Calculated properties

trigonal Rb₃Tl(SeO₄)₂ (P3̄m1); DFT-r2SCAN; splitting of the top two valence bands 0.41 eV
triclinic C₂₈H₂₆Cl₆N₄Pt (P1̄); r2SCAN+rVV10; splitting of the top two valence bands 0.07 eV
beta-cadmium oxalate; DFT-r2SCAN; splitting of the top two valence bands 0.00 eV
C30H22 (P-1); r2SCAN+rVV10; splitting of the top two valence bands 0.43 eV
rhombohedral K₂TlGaF₆ (R3̄); DFT-r2SCAN; splitting of the top two valence bands 1.51 eV
KBa2AcO4 (P2/m); DFT-r2SCAN; splitting of the top two valence bands 0.02 eV
monoclinic C₂H₈BrN (C2/c); r2SCAN+rVV10; splitting of the top two valence bands 0.00 eV
monoclinic Li₃Tl₂RhO₆ (C2/m); DFT-r2SCAN; splitting of the top two valence bands 0.02 eV